Task: estimate the DFT (PBEsol) result for ScAlB2N4 [Pm].
Answer: hole conductivity effective mass (directional harmonic mean) 1.240 m0

Task: estimate the hybrid DFT (HSE06) result for NaGeO6I [P312] (remark: doubtful).
Answer: hole conductivity effective mass (directional harmonic mean) 6.768 m0

Q: What does DFT (PBEsol) give for BiSbIn2O6 [R3]?
A: The hole conductivity effective mass (directional harmonic mean) is 2.063 m0, the GH is 24.99 GPa, the isotropic Young's modulus in the Voigt–Reuss–Hill (VRH) scheme is 66.67 GPa, the highest Γ-point phonon frequency of the simulation cell is 609.9 1/cm, the BiInO3–SbInO3 mixing energy (R3c endmembers as reference) is 9.258 meV atom⁻¹ and the polycrystalline Poisson's ratio ν (Hill average) is 0.334.

Task: estimate the LAK result for K2Na2Cd4BiAs3 [I4mm] (remark: doubtful).
Answer: hole conductivity effective mass (directional harmonic mean) 0.127 m0

Q: What does DFT (PBEsol) give for CsRb2KAu2Bi2 [Pm] (remark: doubtful)?
A: The hole conductivity effective mass (directional harmonic mean) is 1.425 m0.

Task: estimate the DFT-LDA result for Al4AsSb3 [P-4m2].
Answer: hole conductivity effective mass (directional harmonic mean) 0.191 m0

Task: estimate the DFT (r2SCAN) result for Cs2Zn3Zr2S8 [P-1] (remark: doubtful).
Answer: hole conductivity effective mass (directional harmonic mean) 0.727 m0

Q: What does r2SCAN+D3(BJ) give for BiSbTe2S [P2/m]?
A: The hole conductivity effective mass (directional harmonic mean) is 0.158 m0, the highest Γ-point phonon frequency of the simulation cell is 212.6 1/cm and the Bi2Te2S–Sb2Te2S mixing energy (R-3m endmembers as reference) is 2.046 meV atom⁻¹.